Calculated properties

formula  symmetry  method  remark  energy of mixing from Ca2SiO4 and Ca2TiO4 in the I4/mmm structure [meV/atom]
orthorhombic Ca4TiSiO8  No. 65  r2SCAN meta-GGA  doubtful: the cell and its end members may not have kept one structure  -21.51